| Formula | Space group | System | Functional | Remark | Result |
|---|---|---|---|---|---|
| Cu1 V2 | Fmmm | +1.6% equibiaxial strain in (001) | GGA-PBEsol | - | mean atomic volume 12.6 A^3/atom |
| Co7 Si1 | Fm-3m | - | PBEsol+DMFT | - | largest long-lived d-shell local moment in the paramagnetic state 0.731 μ_B; largest instantaneous d-electron local moment 1.628 μ_B; quasiparticle mass renormalization 1.942 |
| Cd2 Mg1 Y2 Zn2 | P-1 | P-1 ordered phase, 43% dissimilar pairs | WC | - | D(E) averaged from about 0.4 eV below to about 0.4 eV above EF 0.624 states/eV per atom |
| Ag3 F2 S1 | Immm | - | GGA-PBEsol | - | formation energy -0.68 eV per atom |
| Bi2 Ge1 O5 | Cmc21 | -2.4% [010] uniaxial strain | r²SCAN | - | me* 0.52 m0 |
| AgAuCdO2 | C2/c | - | r²SCAN | - | mean atomic volume 17.9 A^3/atom |
| Bi2 Se4 Sn1 Te1 | P1 | - | GW (G0W0@HSE06) | - | calculated direct band gap 1.546 eV |
| As1 P1 U1 | P4/nmm | - | PET-OMat-S (machine-learned potential) | without LO-TO splitting | ω_max(Γ) 282 1/cm |
| Pd1 Zn1 Zr2 | Fm-3m | - | DFT-LDA | - | calculated energy band gap 0.00 eV |
| Mg1 Ni1 Pt2 | P4/mmm | NSP calculation | mBEEF | doubtful: it includes the strain energy of another functional's geometry | total energy relative to the FM-initialised calculation 119.6 meV per Ni atom |
| In4Al2Sb3As3 | P-4m2 | on the lattice of In4Ga2Sb3As3 | r²SCAN | - | isotropic shear modulus μ (Hill approximation) 28.53 GPa; Hill Young's modulus EH 72.86 GPa; stiffness matrix element C11 98.67 GPa; stiffness matrix element C12 23.71 GPa; stiffness matrix element C13 41.17 GPa |
| HfSn2Se6 | - | sheet | r2SCAN+rVV10 | - | E_vac − E_CBM 5.59 eV |
| Mg1 O5 V2 | Cmcm | - | r²SCAN | doubtful | hole effective mass (harmonic mean over directions) 5.492 m0 |
| C6H4FNO2 | P-1 | 1.5 GPa | r2SCAN+D3(BJ)-ATM | - | me* 1.84 m0 |
| Ag4 In3 O4 S4 Sb1 | I4mm | - | vdW-DF-cx | doubtful: it includes the strain energy of another functional's geometry | formation energy -0.76 eV per atom |
| YNiAl4Sn2 | R-3m | on the lattice of YNiAl4Ge2 | r2SCAN+rVV10 | - | D(E) averaged from about 0.2 eV below to about 0.2 eV above EF 0.189 states/eV per atom |